DFT results

According to DFT-LDA, orthorhombic FeCo5Al6(010) (Cmmm) (slab thickness = 18.0 Å) (remark: doubtful: it includes the strain energy of another functional's geometry) has a surface formation energy of 2.70 J/m^2. According to r²SCAN, tetragonal CaCoF4(001) (I4_1/a) (slab thickness = 10.9 Å) has a surface formation energy of 0.65 J/m^2. According to GGA-PBEsol, monoclinic Sc2MnFeCGe2(010) (Cm) (slab thickness = 3.7 Å) has a surface formation energy of 2.08 J/m^2. At the PET-OMAD-S+D3(BJ) (machine-learned potential) level, the (001) surface of InSnI3 (C2/m) (11.6 Å film) shows a surface formation energy of 0.26 J/m^2. According to r²SCAN+D3(BJ)-ATM+SOC, monoclinic AuGaS2(010) (Cc) (slab thickness = 16.8 Å) (remark: doubtful: it includes the strain energy of another functional's geometry) has a surface formation energy of 0.46 J/m^2. At the r²SCAN level, trigonal Sr2CN2F2(11-20) (P-3m1) (slab thickness = 6.0 Å) shows a surface formation energy of 0.64 J/m^2. According to r²SCAN, the (100) surface of GeSiC (I41md) (10.0 Å film) has a surface formation energy of 1.24 J/m^2. According to PET-OMAD-S (machine-learned potential), the (010) surface of La2CuSi2 (C2/m) (8.4 Å film) has a surface formation energy of 1.15 J/m^2. According to GGA-PBEsol, cubic PtBiSb(001) (P2_13) (slab thickness = 9.9 Å) has a surface formation energy of 0.73 J/m^2. At the HSE03 level, tetragonal Th2Pd2In(100) (P4/mbm) (slab thickness = 15.6 Å) (remark: doubtful: it includes the strain energy of another functional's geometry) shows a surface formation energy of 1.54 J/m^2. At the GGA-PBEsol level, trigonal KCaSbI6(11-20) (P312) (slab thickness = 15.7 Å) shows a surface formation energy of 0.17 J/m^2. At the N12 level, orthorhombic Cu2GeS3(100) (Imm2) (slab thickness = 5.6 Å) (remark: doubtful: it includes the strain energy of another functional's geometry) shows a surface formation energy of 0.30 J/m^2. According to r²SCAN, tetragonal AlB2P2As(100) (I-4m2) (slab thickness = 3.4 Å) has a surface formation energy of 0.77 J/m^2. At the HSE12s level, the (100) surface of Na2CrO4 (I-42m) (11.0 Å film) (remark: doubtful: it includes the strain energy of another functional's geometry) shows a surface formation energy of 0.28 J/m^2. According to r²SCAN, tetragonal RhCo2Ni(110) (P4mm) (slab thickness = 5.4 Å) has a surface formation energy of 2.37 J/m^2. At the r²SCAN level, orthorhombic Ag2SnSTe2(100) (Cmc2_1) (slab thickness = 19.9 Å) shows a surface formation energy of 0.12 J/m^2. At the HSE level, tetragonal MgCdZn2O4(100) (I-4m2) (slab thickness = 4.4 Å) shows a surface formation energy of 0.57 J/m^2. At the HSE level, monoclinic BaSnNb2O8(100) (C2/m) (slab thickness = 13.5 Å) shows a surface formation energy of 1.69 J/m^2. According to r²SCAN, monoclinic Ni2P2O7(110) (C2/m) (slab thickness = 14.9 Å) (remark: not the ground state) has a surface formation energy of 0.59 J/m^2. According to MACE-MPA-0 (machine-learned potential), rhombohedral YBiO3(0001) (R-3) (slab thickness = 9.8 Å) has a surface formation energy of 0.71 J/m^2. According to r²SCAN+rVV10, monoclinic Sr2Ag2Ga(010) (C2/c) (slab thickness = 12.1 Å) has a surface formation energy of 0.84 J/m^2. At the HSE level, rhombohedral Zr6Mn7(10-11) (R-3m) (slab thickness = 8.4 Å) (remark: doubtful: it includes the strain energy of another functional's geometry) shows a surface formation energy of -0.28 J/m^2. According to GGA-PBEsol, the (10-10) surface of La2Cu3Si (P63/mmc) (14.3 Å film) has a surface formation energy of 1.10 J/m^2. According to PET-MAD-S 1.6 (machine-learned potential), monoclinic HgZn3SSe3(010) (Cm) (slab thickness = 8.0 Å) has a surface formation energy of 0.36 J/m^2.